DFT results

DFT-LDA predicts that BaCuSn (#12) has a cell volume per atom of 27.5 Å³/atom.
GGA-PBEsol gives the (11-20) surface of ZnHfN2 (R-3m) (6.6 Å film) an ionization potential (IP) of 4.47 eV.